At the HSE06 on r²SCAN geometries level, an In atom (bonded to 5 O; 3.82 Å from the defect) at an O vacancy (charge +2; the missing O was bonded to 2 In and 1 Ga; nearest metals In at 1.9 Å, In at 2.5 Å, Ga at 2.7 Å, Ga at 3.4 Å and In at 3.8 Å) in InGaZnO4 in a low-density amorphous state at 4.75 g/cm³ (remark: such values missed their lab check, which had only other elements; a learned potential made the glass) shows a QCC C_Q for In-115 of 77 MHz.